{"formula": "amorphous 3:2:1 indium-gallium-zinc oxide", "case": "O atom (bonded to 2 In and 2 Ga; 3.49 Å from the defect) at an O vacancy with one H 2.0 Å away (charge -1; as H on metal; the missing O was bonded to 3 In and 1 Ga; the metals nearest to the vacant site are Ga at 1.8 Å, In at 1.8 Å, In at 2.2 Å, In at 2.4 Å and Ga at 3.8 Å)", "xc": "LAK on r²SCAN geometries", "remark": "such values missed their lab check; a learned potential made the glass; it may ionize in a larger cell; metals trap two of the electrons, and in HSE06 such forms are almost never as stable as charge +1", "C_Q(¹⁷O) [MHz]": 3.08}
{"formula": "amorphous 5:1:3 indium-gallium-zinc oxide", "case": "O atom (neighbours Ga at 1.92 Å (which has 4 O), Zn at 2.04 Å (4 O), Zn at 2.16 Å (5 O), In at 2.25 Å (5 O); 2.76 Å from the defect) at an O vacancy holding one H (charge +1; as H on metal; the missing O was bonded to 2 In and 2 Zn; nearest metals Zn at 1.8 Å, In at 2.2 Å, In at 2.2 Å, Zn at 2.9 Å and Zn at 3.5 Å)", "xc": "HSE06 on r²SCAN geometries", "remark": "such values missed their lab check; a learned potential made the glass", "C_Q(¹⁷O) [MHz]": 2.74, "asymmetry ηQ of the quadrupole coupling tensor": 0.44}
{"formula": "amorphous gallium-zinc oxide (1:1 Ga:Zn)", "case": "O atom (bonded to 1 Ga and 2 Zn; to 2 Ga and 2 Zn without the defect; 3.39 Å from the defect) at interstitial H (charge +1; as a hydroxyl; nearest metals Ga at 2.3 Å, Zn at 2.4 Å, Zn at 2.5 Å, Ga at 2.7 Å and Ga at 2.8 Å)", "xc": "LAK on r²SCAN geometries", "remark": "such values missed their lab check; a learned potential made the glass", "C_Q(¹⁷O) [MHz]": 4.35}
{"formula": "amorphous indium-gallium oxide (1:5 In:Ga)", "case": "O atom (bonded to 1 In and 2 Ga; 2.99 Å from the defect) at an O vacancy (charge 0; the missing O was bonded to 1 In and 2 Ga; nearest metals Ga at 1.3 Å, Ga at 1.8 Å, In at 2.4 Å, Ga at 3.3 Å and Ga at 3.6 Å)", "xc": "HSE06 on r²SCAN geometries", "remark": "such values missed their lab check; a learned potential made the glass", "C_Q(¹⁷O) [MHz]": 3.70}
{"formula": "low-density non-crystalline InGaZnO4 (mass density 5.24 g/cm³)", "case": "O atom (bonded to 1 In, 2 Ga and 1 Zn; to 1 In, 1 Ga and 2 Zn without the defect; 2.65 Å from the defect) at an O vacancy holding one H (charge -1; as H on metal; the missing O was bonded to 2 In and 1 Zn; nearest metals In at 1.5 Å, In at 1.8 Å, Zn at 2.1 Å, Ga at 3.3 Å and Zn at 3.5 Å)", "xc": "HSE06 on r²SCAN geometries", "remark": "such values missed their lab check; a learned potential made the glass; it may ionize in a larger cell; metals trap two of the electrons, and in HSE06 such forms are almost never as stable as charge +1", "C_Q(¹⁷O) [MHz]": -2.79}
{"formula": "amorphous 3:1:1 indium-gallium-zinc oxide", "case": "O atom (bonded to 3 In and 1 Ga; 2.73 Å from the defect) (the higher in coupling of 2 such) at an O vacancy (charge +2; the missing O was bonded to 4 In; nearest metals In at 2.2 Å, In at 2.6 Å, In at 2.7 Å, In at 3.1 Å and In at 3.6 Å)", "xc": "r2SCAN", "remark": "such values missed their lab check; a learned potential made the glass", "C_Q(¹⁷O) [MHz]": -2.72, "asymmetry ηQ of the quadrupole coupling tensor": 0.34}
{"formula": "amorphous 2:1:3 indium-gallium-zinc oxide", "case": "O atom (bonded to 3 In and 1 Zn; 3.37 Å from the defect) at interstitial H (charge -1; as H on metal; nearest metals Zn at 1.7 Å, Ga at 1.8 Å, In at 2.6 Å, Ga at 3.0 Å and Zn at 3.0 Å)", "xc": "r2SCAN", "remark": "such values missed their lab check; a learned potential made the glass; usually not the lowest form at this charge; the sign means little, as η is near 1", "C_Q(¹⁷O) [MHz]": -2.09, "asymmetry ηQ of the quadrupole coupling tensor": 0.96}
{"formula": "amorphous 3:1:2 indium-gallium-zinc oxide", "case": "O atom (bonded to 2 In and 2 Zn; 3.80 Å from the defect) at an O vacancy holding two H (charge +2; as one H on metal and a hydroxyl; the missing O was bonded to 4 In; nearest metals In at 2.1 Å, In at 2.3 Å, In at 2.3 Å, In at 2.6 Å and Ga at 3.5 Å)", "xc": "HSE06 on r²SCAN geometries", "remark": "such values missed their lab check; a learned potential made the glass", "C_Q(¹⁷O) [MHz]": 2.58}
{"formula": "amorphous 1:2:1 indium-gallium-zinc oxide", "case": "O atom (bonded to 3 Ga; 3.81 Å from the defect) at interstitial H (charge +1; as a hydroxyl; nearest metals Ga at 2.4 Å, Ga at 2.4 Å, Zn at 2.6 Å, Zn at 2.7 Å and In at 2.8 Å)", "xc": "r2SCAN", "remark": "such values missed their lab check; a learned potential made the glass", "C_Q(¹⁷O) [MHz]": 6.07, "asymmetry ηQ of the quadrupole coupling tensor": 0.04}
{"formula": "amorphous In-Ga-Zn oxide (In:Ga:Zn = 2:1:2)", "case": "O atom (bonded to 1 In and 3 Zn; 2.52 Å from the defect) at an O vacancy holding one H (charge -1; as H on metal; the missing O was bonded to 1 Ga and 3 Zn; nearest metals Zn at 1.7 Å, Ga at 2.1 Å, Zn at 2.5 Å, Zn at 2.8 Å and In at 2.8 Å)", "xc": "HSE06 on r²SCAN geometries", "remark": "such values missed their lab check; a learned potential made the glass; it may ionize in a larger cell; metals trap two of the electrons, and in HSE06 such forms are almost never as stable as charge +1", "C_Q(¹⁷O) [MHz]": 1.61}
{"formula": "amorphous In-Zn oxide (In:Zn = 1:1)", "case": "O atom (bonded to 2 In and 2 Zn at 1.97 to 2.24 Å), defect-free, quenched sample 6", "xc": "LAK on r²SCAN geometries", "remark": "such values missed their lab check; a learned potential made the glass", "C_Q(¹⁷O) [MHz]": 3.03}
{"formula": "amorphous indium-gallium oxide (1:1 In:Ga)", "case": "O atom (bonded to 3 In and 1 Ga; 2.87 Å from the defect) at interstitial H (charge -1; as a hydroxyl; nearest metals In at 2.5 Å, In at 2.5 Å, In at 2.6 Å, In at 2.8 Å and Ga at 3.0 Å)", "xc": "r2SCAN", "remark": "such values missed their lab check; a learned potential made the glass; metals trap two of the electrons, and in HSE06 such forms are almost never as stable as charge +1; includes a lasting rearrangement of the glass", "C_Q(¹⁷O) [MHz]": -2.65, "asymmetry ηQ of the quadrupole coupling tensor": 0.73}